DFT results

LiCaBi [#62] / HSE06+D3 / calculated minimum direct energy gap 0.83 eV / mass per unit volume 5.96 g/cm³ / energy relative to competing phases -112 meV per atom
InS (indium(II) sulfide) [#160] / r²SCAN+rVV10 / E$_{f}$ -0.69 eV atom⁻¹ [measured: InS (Pnnm): formation enthalpy -133.9 kJ/mol (298 K)]
GeCl$_{2}$ (germanous chloride) [#92] / DFT (r2SCAN) / effective hole mass m$_{h}$* along the direction of largest mass 9.85 m_e / density of states effective mass of holes m$_{dh}$ 1.80 m_e / vertical energy spacing from the valence band edge to the next band below 0.00 eV / minimum splitting between the top two valence bands near the VBM 0.00 eV
Nd2PbC [P63/mmc] / DFT (r2SCAN) / mass per unit volume 8.12 g/cm³ / total DOS at the Fermi energy 0.619 per eV per atom
MoB$_{3}$ (molybdenum triboride) [#166] / DFT (r2SCAN) / V/N 8.5 Å^3/atom
TlMnF4·H2O [C2/c] / r²SCAN+U / E$_{f}$ -2.08 eV atom⁻¹
O3-NaRhO2 [R-3m], temperature: 300 / DFT (PBEsol) / largest principal value of the PBEsol BTE lattice thermal conductivity tensor at 300 K 48.53 W/mK / smallest principal value of the PBEsol lattice thermal conductivity tensor at 300 K 7.60 W/mK / lattice thermal conductivity anisotropy ratio (max/min) at 300 K in PBEsol 6.4 / average lattice thermal conductivity of the isotopically pure crystal at 300 K (BTE, PBEsol) 34.92 W/mK / PBEsol-BTE average phonon linewidth normalized by frequency at 300 K 1.0 % / MFP above which phonons contribute half of κ$_{L}$ at 300 K from the Boltzmann transport equation with PBEsol 63.6 nm
KSb [#14] / Boltzmann equation in r²SCAN+rVV10 / directionally averaged lattice thermal conductivity κ$_{L}$ at 300 K from the r2SCAN phonon BTE 0.76 W/mK / minimum principal component of κ$_{ph}$(300 K) from the BTE at the r²SCAN level 0.61 W/mK / lattice thermal conductivity anisotropy ratio κ$_{max}$/κ$_{min}$ at 300 K (BTE, r2SCAN) 1.63